{"formula": "zinc tin arsenide ZnSnAs₂", "sg": "P4̄m2, tetragonal", "xc": "PBEsol", "remark": "without LO-TO splitting", "highest optical phonon frequency at Γ [cm^-1]": 237}
{"formula": "LuSbSe", "sg": "I4/mmm, tetragonal", "xc": "rev-vdW-DF2", "mean atomic volume [A^3/atom]": 24.8}
{"formula": "BaCaPd2O6", "sg": "Amm2", "xc": "LDA", "mean atomic volume [A^3/atom]": 11.8}
{"formula": "Sn2Ge5Si", "sg": "R3m", "xc": "PBEsol", "lattice parameter a [angstrom]": 4.117, "length of lattice vector c [angstrom]": 41.28, "mass density [g/cm³]": 5.168, "mean nearest-neighbour (NN) spacing [angstrom]": 2.511}